Simulation summary

NiAl(110) at a terrace Br density of 4.3 per nm², etch step *AlBr + *Br → AlBr2(g) (the Al is an adatom, and takes Br from the terrace), in-plane supercell area: 0.92 nm2 | r²SCAN+rVV10 | Bader charge on the reacting Ni atom in the transition state -1.60 e | Bader charge on the reacting Al atom in the transition state 1.83 e | Bader charge on the reacting Br atom in the transition state -0.70 e